According to ωB97X-D3(BJ), gaseous RhI(CO)3 (name: tricarbonyliodorhodium) has a largest C-Rh-I angle of 180 degrees.

At the ωB97X-D3(BJ) level, gaseous RhI(CO)3⁺ (doublet, cation of: tricarbonyliodorhodium) shows a largest C-Rh-I angle of 154 degrees.